Computed values

Calculations on Cl in an interstitial position (Clᵢ) in tetragonal intermetallic Ru₂Al₃ in No. 139 (under 1 bar each of HCl and H2, if no compound forms) with r2SCAN+rVV10 on rescaled r2SCAN geometries (remark: not checked against measurements) yield a log10 of the chlorine solubility (atoms per host atom) at 100 °C of -74.2, a log10 of the chlorine solubility (atoms per host atom) at 400 °C of -43.7 and a log10 of the chlorine solubility (atoms per host atom) at 800 °C of -29.5.

Calculations on interstitial Cl in ZrN in Fm-3m (Cl takes a site of N and pushes that atom out, under 1 bar of Cl2, if no compound forms) with r²SCAN (remark: not checked against measurements; the small cell strains the interstitial, raising its energy) yield a log10 of the chlorine solubility (atoms per host atom) at 100 °C of -91.1, a log10 of the chlorine solubility (atoms per host atom) at 400 °C of -52.5 and a log10 of the chlorine solubility (atoms per host atom) at 800 °C of -34.5.

Calculations on Cl trapped at a vacancy in Rh in Fm-3m (vacancies in equilibrium, under 1 bar each of HCl and H2, if no compound forms) with r2SCAN+rVV10 on rescaled r2SCAN geometries (remark: not checked against measurements) yield a log10 of the chlorine solubility (atoms per host atom) at 100 °C of -52.1, a log10 of the chlorine solubility (atoms per host atom) at 400 °C of -30.4 and a log10 of the chlorine solubility (atoms per host atom) at 800 °C of -20.2.

Calculations on the Cl–vacancy complex in cubic Pt in No. 225 (vacancies in equilibrium, under 1 bar each of HCl and H2, if no compound forms) with r2SCAN+rVV10 on rescaled r2SCAN geometries (remark: not checked against measurements; run without spin, though r2SCAN would give the crystal moments) yield a log10 of the chlorine solubility (atoms per host atom) at 100 °C of -50.8, a log10 of the chlorine solubility (atoms per host atom) at 400 °C of -29.8 and a log10 of the chlorine solubility (atoms per host atom) at 800 °C of -20.0.